Simulation summary

## Nb atom dissolved interstitially in amorphous Ni50Ta50, initially placed in the largest voids and relaxed, averaged over sites
PBEsol on r²SCAN geometries results
remark: the same calculation in r2SCAN missed its lab check; a learned potential made the glass; other atoms move most in some hops; single hops understate the barrier to diffusion
lowest barrier for a single hop: 1.82 eV

## an extra Pt atom in hydrogenated amorphous silicon carbonitride (SiCN:H) with 39% H, charge 0, mean over cells
r2SCAN results
remark: the glass is a bond-switching model
q_Bader(Pt) at the migration saddle: -0.38 e
saddle-point net spin moment for migration: 0.0 μB
NN distance of Pt (migration transition state, TS): 1.75 Å
host strain energy at the saddle point of the hop: 2.58 eV

## the aqueous reaction S(O)2(OH)(OOH) + Ge(OH)(GeH3)3 → H2SO4 + Ge(OH)(GeH3)2(OGeH3), undissociated molecules at 1 mol/L in pure water, no explicit solvent
DLPNO-CCSD(T)/CBS//B3LYP-D4 plus ωB97M-V/SMD solvation results
remark: checked against only a few measurements
reaction free energy at 25 °C: -388.6 kJ/mol

## tetragonal MgZnSe2 (P-4m2), tungsten in an interstitial position, ordered alloy
HSE06 results
remark: a lower state may be missing; this method missed its lab check on levels
ZPL position for hole capture by a center of charge +1: 1.84 eV
structural relaxation energy after a defect of charge +1 captures a hole: 0.38 eV
average phonon energy for hole capture in charge state +1: 25 meV
lower-bound estimate of the Huang–Rhys parameter S for hole trapping in charge state +1: 15.0
classical hole capture barrier from the configuration coordinate diagram (initial charge +1): 1.42 eV
peak emission energy E_em for hole capture at charge +1 (if radiative): 1.46 eV

## the reaction cyclo[CH(SiCl2)CHCHCHCH]* → cyclo[CH(SiCl)CHCHCHCH]* + Cl* on Si-terminated Mo5Si3(110)
rev-vdW-DF2 results
remark: not checked against measurements
reaction energy with each species adsorbed separately: -0.35 eV

## hydroxyl-terminated α-Al2O3(0001) at a bridging OH coverage of 15.3 nm⁻², N atom (in a molecule with no bond to the surface; bonded to H and 2 Si; donating an H bond to O) of intact adsorbed SiMe3(NHSiMe3), surface concentration Γ = 0.73 nm⁻²
PBEsol ΔSCF on r²SCAN+rVV10 geometries results
remark: its lab check passed, but had no case like this
N 1s core-level binding energy (CLBE, from the surface's pre-adsorption vacuum level, aligned to one measured peak): 402.03 eV

## amorphous multicomponent oxide with In, Ga and Zn cations in a mole ratio of 4:1:1, In atom (bonded to 5 O; to 6 O without the defect; 2.55 Å from the defect) at an O vacancy with one H 2.6 Å away (charge -1; as H on metal; the missing O was bonded to 3 In and 1 Zn; the metals nearest to the vacant site are Ga at 1.7 Å, In at 1.7 Å, In at 2.5 Å, In at 2.9 Å and Zn at 3.2 Å)
LAK on r²SCAN geometries results
remark: such values missed their lab check, which had only other elements; a learned potential made the glass; metals trap two of the electrons, and in HSE06 such forms are almost never as stable as charge +1
¹¹⁵In quadrupole coupling C_Q (eQV_zz/h): 397 MHz

## GaSb (F-43m) with Te on 1.56% of the Sb sites (2.7×10²⁰ cm⁻³), periodic array of neutral dopants, at the undoped r2SCAN+rVV10 lattice, no spin-orbit coupling
TASK on r²SCAN geometries results
remark: not checked against measurements
height of the Fermi level above the conduction band bottom for rigid-band doping of the pure crystal to the same free-electron density: 0.431 eV
Fermi-level DOS of the undoped crystal in the rigid-band approximation (RBA) at the same electron density n: 2e+21 per eV per cm³